Computed values

At the vdW-DF-cx level, IrKRb2O6 (Fm-3m, cubic) shows a cell volume per atom of 17.3 Å3/atom.
At the DFT-PBEsol level, LiCN (Pnma) shows a computed lowest direct band-gap energy E_dir of 5.613 eV.
According to vdW-DF3-opt1, cubic zinc(II) selenide (+3.6% shear strain between [110] and [001]) has a ΔE vs. the undeformed cell of 3.574 meV/atom and a stress in shear of 1.405 GPa.
According to DFT-r2SCAN, In2CdGeSb3As (Cm, monoclinic) has a heat of formation of -0.15 eV/atom.
According to vdW-DF3-opt2, ZnSnMg4O6 (P-3m1, trigonal) has an electron effective mass of 0.79 m_0.
At the DFT-r2SCAN level, Ca4SSe3 (Pmmm, orthorhombic) shows a cell volume per atom of 25.4 Å3/atom.
At the DFT-r2SCAN level, AuNb (Cmme, orthorhombic) shows a density of states N(E) averaged over approximately E_F ± 0.2 eV of 0.608 states/eV per atom and a Fermi velocity averaged over the Fermi surface of 5.146 10⁵ m/s.
At the DD-RSH-CAM level, Na2RuO2Cl4 (I4/mmm) shows a computed band gap of 4.59 eV.
According to MACE-MPA-0 (machine-learned potential), Pd2NiTi3Ge3 (Amm2, orthorhombic) (+4.5% uniaxial strain along [100], other dimensions held) (remark: without LO-TO splitting) has a highest Γ-point phonon frequency of 234 cm-1.
At the DFT-r2SCAN level, Y4Sr2BaO9 (R3, rhombohedral) shows a maximum zone-centre phonon frequency ω_max of the modelled cell of 640.5 cm-1 and a ΔH_mix relative to Sr3Y4O9 (R3) and Ba3Y4O9 (R3) of 2.197 meV/atom.
According to DFT-HSE06, Ga3InP4 (Amm2, orthorhombic) (on the lattice of InGa3As4) has a computed lowest direct band-gap energy E_dir of 1.270 eV.
According to DFT-PBEsol, HgMgS2 (R-3m, rhombohedral) has a frequency of the lowest Γ-point optical mode (negative values denote imaginary frequencies) of 81.24 cm-1, an average high-frequency dielectric constant of 6.051 and a static refractive index n(0) averaged over directions of 2.460.
According to DFT-HSE06, ZrGeO4 (I41/a) (+1.5% biaxial strain in the (001) plane, other dimensions held) has a mean nearest-neighbour distance of 1.846 Å, a minimum first-shell distance around O of 1.782 Å and a maximum distance from O to its first-shell neighbors of 1.782 Å.
At the PET-MAD-S 1.6 (machine-learned potential) level, PbAuNaTe2 (P2/c, monoclinic) shows a shear modulus (VRH average) of 9.36 GPa, a Young's modulus (Voigt–Reuss–Hill average) of 25.05 GPa, a Voigt-Reuss-Hill Poisson ratio ν_VRH of 0.338, a longitudinal wave speed c_L in a polycrystal of 2.339 km s⁻¹, a speed of sound (shear waves, polycrystal) of 1.158 km s⁻¹ and a θ_D from the mean sound velocity of 121.3 K.
At the PBEsol+DMFT level, Cu2Br3Cl (Pm, monoclinic) (remark: doubtful: the run may have ended in a false, metastable or unconverged electronic or spin state) shows a largest persistent d-electron local moment in the paramagnet of 0.032 μB, a max. d-shell μ_inst of 0.368 μB and a QP mass enhancement of 1.005.
According to WC, SnAg3 (Pmm2, orthorhombic) (remark: doubtful: the k-mesh, or the interpolation on it, may be too coarse) has a density of states N(E) averaged over approximately E_F ± 0.2 eV of 0.292 states/eV per atom.
According to DFT-r2SCAN, Pd2CaAsP3 (Imm2, orthorhombic) has a lattice parameter along the a axis of 5.456 Å, a b-axis length of 7.065 Å, a lattice parameter c of 7.201 Å, a ρ_calc of 5.035 g cm⁻³, a mean nearest-neighbour distance of 2.377 Å and a minimum first-shell distance around Pd of 2.368 Å.
According to DFT-PBEsol, BaRh2GaAs (I4mm) has a density of states N(E) averaged over approximately E_F ± 0.4 eV of 0.361 states/eV per atom.
According to r²SCAN+SOC, Pt3NiCa2 (R-3m, rhombohedral) has a density of states N(E) averaged over approximately E_F ± 0.2 eV of 0.729 states/eV per atom.
At the r²SCAN-L level, Au4KCs3 (Pm-3m, cubic) shows a cell volume per atom of 46.6 Å3/atom.
At the optB88-vdW level, Al2GaIn3Sb6 (Pmm2, orthorhombic) (remark: doubtful: it includes the strain energy of another functional's geometry) shows a heat of formation of -0.13 eV/atom.
At the DFT-r2SCAN level, PbCd3S4 (Cm) shows a cell volume per atom of 26.1 Å3/atom.
At the GW (G₀W₀@HSE06) level, bismuth tribromide (C2/m, monoclinic) shows a computed band gap of 4.22 eV.
According to DFT-r2SCAN, wolframite-type magnesium molybdate (-3.6% biaxial strain in the (001) plane) has a lattice parameter along the a axis of 4.521 Å, a b-axis length of 5.495 Å, a lattice parameter c of 5.014 Å, a ρ_calc of 4.913 g cm⁻³, a mean nearest-neighbour distance of 1.845 Å and a minimum first-shell distance around O of 1.767 Å.
According to MACE-MPA-0 (machine-learned potential), MgNi2Al (P4/mmm) (+2.25% uniaxial strain along [110]) has a cell volume per atom of 13.1 Å3/atom.
At the rVV10 level, La2IBr5 (Cm) shows an electron effective mass of 1.68 m_0.
According to r²SCAN+D4, Ba2SrCaBi2Br2 (R3m) (remark: doubtful) has a hole effective mass (harmonic mean over directions) of 3.266 m_0.
At the GFN1-xTB (tight binding) level, In2Al4P3As3 (P3m1) shows a cell volume per atom of 23.2 Å3/atom.
At the PET-MAD-S 1.6 (machine-learned potential) level, NaAuF2 (P21/m) (remark: doubtful) shows a cell volume per atom of 13.8 Å3/atom.
At the rigid-ion Morse (force field) level, ZnMg3O4 (P4/nmm, tetragonal) (-2.25% biaxial strain in the (001) plane) shows a ΔE vs. the undeformed cell of 10.89 meV/atom and a mean biaxial stress (tension positive) of -8.735 GPa.
At the DFT-HSE06 level, HgCd3Se4 (R3m, rhombohedral) shows a ρ_calc of 6.087 g cm⁻³, a mean nearest-neighbour distance of 2.663 Å, a lattice parameter along the a axis of 4.352 Å, a lattice parameter c of 42.60 Å and a mean distance d_avg of the 4 nearest atoms from the Se site of 2.664 Å.
According to DFT-r2SCAN, GaAuPdHf (F-43m, cubic) has a heat of formation of -0.57 eV/atom.